Compound & Method & Result \\
\hline
AlGaSb (50% Al)/AlGaSb (18.75% Al) heterojunction, pseudomorphic on GaSb(001) & HSE06 + SOC & electron barrier from the first layer into the second -0.246 eV; hole barrier from the first layer into the second -0.138 eV; computed first layer's gap 1.184 eV; computed second layer's gap 0.800 eV \\
β-(Al0.75In0.25)2O3/β-(Al0.25Ga0.75)2O3 heterojunction, pseudomorphic on β-Al0.75Ga1.25O3(001) & a dielectric-dependent hybrid + SOC & electron barrier from the first layer into the second -0.363 eV; computed first layer's gap 6.148 eV; computed second layer's gap 5.611 eV \\
SiGe (37.5% Ge)/SiGe (25% Ge) heterojunction, pseudomorphic on Si(001) & HSE06 + SOC & electron barrier from the first layer into the second -0.048 eV; hole barrier from the first layer into the second 0.127 eV; computed first layer's gap 0.856 eV; computed second layer's gap 0.935 eV \\
InGaSb (68.75% In)/InSb heterojunction, pseudomorphic on In0.6875Al0.3125Sb(110) & HSE06 + SOC & electron barrier from the first layer into the second 0.164 eV; computed first layer's gap 0.059 eV \\